{"formula": "Sr3Ru2O9", "sg": "P-1", "xc": "HSE", "ε∞": 4.41, "RI": 2.10, "refractive index anisotropy (Δn)": 0.138, "normal-incidence reflectivity from ε∞": 0.126, "electronic part of the polarisability (αel) [Å³ per formula unit]": 24.7}